{"formula": "MgAu2Zn", "sg": "P63/mmc, #194", "xc": "DFT-r2SCAN", "interband contribution to ε2 at 0.5 eV": 85, "interband contribution to ε2 at 0.75 eV": 45, "interband contribution to ε2 at 1 eV": 21, "interband contribution to ε2 at 1.25 eV": 16, "interband contribution to ε2 at 1.5 eV": 12, "interband contribution to ε2 at 2 eV": 5.5}
{"formula": "La2PdAg", "sg": "Amm2", "xc": "DFT-r2SCAN", "interband contribution to ε2 at 0.5 eV": 58, "interband contribution to ε2 at 0.75 eV": 39, "interband contribution to ε2 at 1 eV": 28, "interband contribution to ε2 at 1.25 eV": 22, "interband contribution to ε2 at 1.5 eV": 16, "interband contribution to ε2 at 2 eV": 12}